Calculated properties

We ran PBE0-D3(BJ)/SMD//B3LYP-D4 on aqueous-phase silicon–oxygen bond scission by OH⁻ in silicon oxynitride modeled as the Si(NHSiH₃)₂(OH)-OSiH₃ cluster (associative attack at 1 molar etchant, with 3 more water molecules included explicitly) (remark: this method missed its lab check) and found that its Δ‡G at 25 °C (greatest increase from the reactants or any preceding local minimum) is 44.6 kJ mol⁻¹ and its log10 of the reaction rate per bond in 1/s from the Eyring equation at 25 °C with 1 M etchant is 5.0.
We ran ωB97M-V/SMD//B3LYP-D4 on the aqueous cleavage of the Si-N bond of Si(NH2)2F-NHSiH3 (a cluster model of silicon nitride) by OH⁻ (2 further explicit waters, etchant at 1 mol/L, associative path) (remark: this method missed its lab check; ωB97M-V's Si-N barriers are far below those from measured etch rates) and found that its Δ‡G at 25 °C (greatest increase from the reactants or any preceding local minimum) is 49.4 kJ mol⁻¹, its log10 of the reaction rate per bond in 1/s from the Eyring equation at 25 °C with 1 M etchant is 4.1 and its decimal logarithm of the second-order Eyring rate coefficient per bond in dm³ mol⁻¹ s⁻¹ at 25 °C and infinite dilution is 4.1.
When the aqueous cleavage of the Si-O bond of Si(OSi(OH)3)(OH)2-OSi(OH)3 (a cluster model of SiO2) by water (in pure water, 3 extra waters treated explicitly, associative pathway other than the most favorable one found) is calculated with PBE0-D3(BJ)/SMD//B3LYP-D4 (remark: this method missed its lab check), the Δ‡G at 25 °C (greatest increase from the reactants or any preceding local minimum) is 87.1 kJ mol⁻¹.
When aqueous Si–O hydrolysis (cluster: Si(OSiH₃)(OH)₂-OSiH₃, model for: SiO₂, reagent: H2O, assisting species: HF) (3 additional explicit H₂O, etchant at 1 mol L⁻¹, alternative pathway (associative) rather than the lowest found) is calculated with ωB97M-V/C-PCM//B3LYP-D4 (remark: this method missed its lab check), the Δ‡G at 25 °C (greatest increase from the reactants or any preceding local minimum) is 98.3 kJ mol⁻¹.
When the aqueous Si(OSiH₃)₃–F + H2O reaction (Si–F cleavage assisted by HF, cluster model of fluorinated SiO₂) (associative attack at 1 molar etchant, with 3 more water molecules included explicitly) is calculated with LC-ωPBE-D3(BJ)/SMD//B3LYP-D4 (remark: this method missed its lab check), the Δ‡G at 25 °C (greatest increase from the reactants or any preceding local minimum) is 82.5 kJ mol⁻¹ and the log10 of the reaction rate per bond in 1/s from the Eyring equation at 25 °C with 1 M etchant is -1.7.
We ran LC-ωPBE-D3(BJ)/SMD//B3LYP-D4 on the Si–Si bond-breaking reaction between water and SiH₂(OH)-Si(SiH₃)(GeH₃)₂ (a cluster representing SiGe) under aqueous conditions (model with 3 extra explicit waters, reacting directly in pure water without forming an adduct) (remark: this method missed its lab check) and found that its Δ‡G at 25 °C (greatest increase from the reactants or any preceding local minimum) is 94.4 kJ mol⁻¹ and its log10 of the reaction rate per bond in 1/s from the Eyring equation for pure water at 25 °C is -3.7.
We ran r2SCAN-D4/SMD//B3LYP-D4 on the aqueous oxidation of the Si-H bond of Si(AsH2)(SiH3)(OH)-H (a cluster model of silicon with arsenic) by peracetic acid (3 further explicit waters, etchant at 1 mol/L, an alternative to the lowest path found, multistep oxidation) (remark: this method missed its lab check) and found that its Δ‡G at 25 °C (greatest increase from the reactants or any preceding local minimum) is 63.4 kJ mol⁻¹.
We ran PBE0-D3(BJ)/SMD//B3LYP-D4 on the aqueous Ge(OH)₃-OGe(OH)₃ + HBr reaction (Ge–O cleavage, GeO₂ cluster model) (microsolvated by 3 additional H2O, c(preassociated etchant) = 1 mol/L, associative path) (remark: this method missed its lab check) and found that its Δ‡G at 25 °C (greatest increase from the reactants or any preceding local minimum) is 45.1 kJ mol⁻¹ and its log10 of the Eyring rate constant per bond (s⁻¹) at 25 °C and 1 M preassociated etchant is 4.9.
When HF₂⁻-induced splitting of Si(OH)₃-OSi(OH)₃ (SiO₂ model cluster) at its Si–O bond under aqueous conditions (3 additional explicit H₂O, etchant at 1 mol L⁻¹, alternative pathway (associative) rather than the lowest found) is calculated with r2SCAN-D4/SMD//B3LYP-D4 (remark: this method missed its lab check), the Δ‡G at 25 °C (greatest increase from the reactants or any preceding local minimum) is 45.5 kJ mol⁻¹.
When the aqueous cleavage of the Si-O bond of Si(NHSiH3)(OSiH3)(OH)-OSiH3 (a cluster model of silicon oxynitride) by acid hydrolysis with H3O⁺ (3 further explicit waters, etchant at 1 mol/L, associative path) is calculated with r2SCAN-D4/SMD//B3LYP-D4 (remark: this method missed its lab check), the Δ‡G at 25 °C (greatest increase from the reactants or any preceding local minimum) is 59.8 kJ mol⁻¹ and the log10 of the reaction rate per bond in 1/s from the Eyring equation at 25 °C with 1 M etchant is 2.3.
We ran PBE0-D3(BJ)/SMD//B3LYP-D4 on aqueous Si-N bond scission in Si(NH₂)₂F-NHSiH₃ (a cluster representing silicon nitride) by HF in the presence of H₃O⁺ (microsolvated by 3 additional H2O, c(preassociated etchant) = 1 mol/L, associative path) (remark: this method missed its lab check; probably overstates the barrier, as another protonated group would leave first; ωB97M-V's Si-N barriers are far below those from measured etch rates) and found that its Δ‡G at 25 °C (greatest increase from the reactants or any preceding local minimum) is 30.0 kJ mol⁻¹ and its log10 of the Eyring rate constant per bond (s⁻¹) at 25 °C and 1 M preassociated etchant is 7.5.
When HF-induced Ga–O cleavage of Ga(OH)₂(H₂O)–OZn(OH)(H₂O)₂ in the aqueous phase (cluster representing an oxide of In, Ga, Zn or Sn, such as IGZO or ITO) (3 extra explicit H2O, [etchant] = 1 M, incoming ligand coordinates to the metal first) is calculated with PBE0-D3(BJ)/SMD//B3LYP-D4 (remark: this method missed its lab check; the metal has fewer neighbors than in many solids, so may react far more easily than its film; the metal may hold too few waters; ωB97M-V's barriers on metals are below measured ones; forms with a further bridge, which can be much lower, were left out), the Δ‡G at 25 °C (greatest increase from the reactants or any preceding local minimum) is 31.5 kJ mol⁻¹ and the log10 of the reaction rate per bond in 1/s from the Eyring equation at 25 °C with 1 M etchant is 7.3.
When the aqueous etch step in which HF breaks the Si-N bond of Si(NH₂)₂-NH in silicon nitride modeled as the ring cluster Si(NH₂)₂NH(SiH₂NH)₂ (associative attack at 1 molar etchant, with 3 more water molecules included explicitly) is calculated with PBE0-D3(BJ)/SMD//B3LYP-D4 (remark: this method missed its lab check; probably overstates the barrier, as another protonated group would leave first; ωB97M-V's Si-N barriers are far below those from measured etch rates), the Δ‡G at 25 °C (greatest increase from the reactants or any preceding local minimum) is 39.0 kJ mol⁻¹ and the log10 of the reaction rate per bond in 1/s from the Eyring equation at 25 °C with 1 M etchant is 6.0.
We ran ωB97M-V/C-PCM//B3LYP-D4 on In–N hydrolysis (cluster: In(OH)F(H₂O)-NHIn(OH)₂(H₂O), model for: InN, reagent and solvent: water) (3 extra explicit H2O, pure water, hydrolysis reaction) (remark: this method missed its lab check; the metal has fewer neighbors than in many solids, so may react far more easily than its film; the metal may hold too few waters; ωB97M-V's barriers on metals are below measured ones; forms with a further bridge, which can be much lower, were left out) and found that its Δ‡G at 25 °C (greatest increase from the reactants or any preceding local minimum) is 70.8 kJ mol⁻¹ and its log10 of the reaction rate per bond in 1/s from the Eyring equation for pure water at 25 °C is 0.4.
When the rupture of the Si–N linkage upon OH⁻ attack on SiF₃–NHSiH₃ (a molecular model of silicon nitride) in aqueous media (3 additional explicit H₂O, etchant at 1 mol L⁻¹, alternative pathway (associative) rather than the lowest found) is calculated with DLPNO-CCSD(T)/CBS//B3LYP-D4 plus ωB97M-V/SMD solvation (remark: this method missed its lab check; ωB97M-V's Si-N barriers are far below those from measured etch rates), the Δ‡G at 25 °C (greatest increase from the reactants or any preceding local minimum) is 67.9 kJ mol⁻¹.
When the aqueous-phase oxidation of Ge(SiH₃)(OH)₂-SiH₃ (a model cluster for SiGe) with H₂O₂ at the Ge-Si bond (reactants plus 3 explicit H2O, etchant conc. 1 M, multistep oxidative route) is calculated with LC-ωPBE-D3(BJ)/SMD//B3LYP-D4 (remark: this method missed its lab check; ωB97M-V's barriers for Ge and SiGe are far above those from measured etch rates), the Δ‡G at 25 °C (greatest increase from the reactants or any preceding local minimum) is 110.6 kJ mol⁻¹ and the log10 of the reaction rate per bond in 1/s from the Eyring equation at 25 °C with 1 M etchant is -6.6.
We ran ωB97M-V/SMD//B3LYP-D4 on the aqueous-phase oxidation of Ge(SiH₃)(OH)₂-SiH₃ (a model cluster for SiGe) with HOCl at the Ge-Si bond (3 addl. explicit H2O, 1 M etchant, alt. path (not lowest found), stepwise oxidation) (remark: this method missed its lab check; ωB97M-V's barriers for Ge and SiGe are far above those from measured etch rates) and found that its Δ‡G at 25 °C (greatest increase from the reactants or any preceding local minimum) is 70.6 kJ mol⁻¹.
We ran LC-ωPBE-D3(BJ)/SMD//B3LYP-D4 on the aqueous reaction between the F⁻ anion and Si(CH₂SiH₃)(OH)₂-CH₂SiH₃ (a cluster analogue of SiC or SiCO) that breaks the Si–C linkage (associative attack at 1 molar etchant, with 3 more water molecules included explicitly) (remark: this method missed its lab check) and found that its Δ‡G at 25 °C (greatest increase from the reactants or any preceding local minimum) is 162.4 kJ mol⁻¹ and its log10 of the reaction rate per bond in 1/s from the Eyring equation at 25 °C with 1 M etchant is -15.7.
We ran r2SCAN-D4/SMD//B3LYP-D4 on the aqueous cleavage of the Si-O bond of SiH(SiH3)2-OH (a cluster model of silicon) by HF2⁻ (associative attack at 1 molar etchant, with 3 more water molecules included explicitly) (remark: this method missed its lab check) and found that its Δ‡G at 25 °C (greatest increase from the reactants or any preceding local minimum) is 44.3 kJ mol⁻¹ and its log10 of the reaction rate per bond in 1/s from the Eyring equation at 25 °C with 1 M etchant is 5.0.
When the acidic hydrolysis of SiF₃-OSi(NH₂)₃ (a SiON cluster model) at the Si-O bond by H₃O⁺ in aqueous solution (3 additional explicit H₂O, etchant at 1 mol L⁻¹, alternative pathway (associative) rather than the lowest found) is calculated with LC-ωPBE-D3(BJ)/SMD//B3LYP-D4 (remark: this method missed its lab check; rough, as a constrained structure stands in for a saddle), the Δ‡G at 25 °C (greatest increase from the reactants or any preceding local minimum) is 43.2 kJ mol⁻¹.
We ran r2SCAN-D4/SMD//B3LYP-D4 on the aqueous cleavage of the Si-N bond of Si(NH2)2(OH)-NHSiH3 (a cluster model of silicon nitride) by water (helped by H2SO4) (3 further explicit waters, etchant at 1 mol/L, its parts already together, associative path) (remark: this method missed its lab check; probably overstates the barrier, as another protonated group would leave first; ωB97M-V's Si-N barriers are far below those from measured etch rates) and found that its Δ‡G at 25 °C (greatest increase from the reactants or any preceding local minimum) is 42.7 kJ mol⁻¹ and its log10 of the Eyring rate constant per bond (s⁻¹) at 25 °C and 1 M preassociated etchant is 5.3.
When the wet-etch step in which aqueous HF₂⁻ cleaves Si(OH)₃-Cl at the Si-Cl bond (extra explicit waters: 3, etchant: 1 M, mechanism: direct (no adduct), path: alternative to the lowest found) is calculated with DLPNO-CCSD(T)/CBS//B3LYP-D4 plus ωB97M-V/SMD solvation (remark: this method missed its lab check), the Δ‡G at 25 °C (greatest increase from the reactants or any preceding local minimum) is 37.7 kJ mol⁻¹.
When aqueous Si–N bond cleavage in Si(NH₂)₃-NHSi(NH₂)₃ (Si3N4 cluster model) by H2O with the assistance of H₃PO₄ (associative attack at 1 molar etchant, with 3 more water molecules included explicitly) is calculated with r2SCAN-D4/SMD//B3LYP-D4 (remark: this method missed its lab check; probably overstates the barrier, as another protonated group would leave first; ωB97M-V's Si-N barriers are far below those from measured etch rates), the Gibbs free energy barrier at 25 °C (largest rise from the reactants or any preceding minimum, including off-path minima) is 40.8 kJ mol⁻¹ and the log10 of the reaction rate per bond in 1/s from the Eyring equation at 25 °C with 1 M etchant is 5.6.
When cleavage by H₃PO₄ in water of the Si–N bond of a corner SiH-NH unit in the silicon nitride cage cluster Si₄(NH)₆ with its remaining corners capped by H (explicit solvation by 3 extra waters, 1 molar etchant, direct channel, not via an adduct) is calculated with ωB97M-V/C-PCM//B3LYP-D4 (remark: this method missed its lab check; ωB97M-V's Si-N barriers are far below those from measured etch rates), the Δ‡G at 25 °C (greatest increase from the reactants or any preceding local minimum) is 20.6 kJ mol⁻¹ and the log10 of the reaction rate per bond in 1/s from the Eyring equation at 25 °C with 1 M etchant is 9.2.